Computed values

orthorhombic InB₅N₆ (Amm2)
functional: HSE06@PBE
calculated electronic band gap: 1.87 eV

rhombohedral Zn₂SnSiO₆ (R3)
functional: SevenNet-l3i5 (machine-learned potential)
mean atomic volume: 10.6 A^3/atom

orthorhombic ordered Sn₀.₅Ge₀.₅Se (Pmc2₁)
functional: DFT-LDA
remark: doubtful
effective mass of electrons: 0.24 m_0

ZrSnHf2Si4O16 (Immm), -1.2% biaxial strain in the (001) plane
functional: GGA-PBE
mean atomic volume: 10.2 A^3/atom

orthorhombic ZrVO₄ (Pmc2₁)
functional: HSEsol
largest on-site spin moment: 0.767 μ_B

trigonal HgZnSTe (P3m1)
functional: r²SCAN
formation energy per atom: -0.40 eV/atom

rhombohedral HfTaC₂ (R3̄m)
functional: GGA-PBE
mean atomic volume: 11.8 A^3/atom

orthorhombic RbInNi₂F₁₀ (Pmma)
functional: r²SCAN
magnetization M: 0.00 μB per atom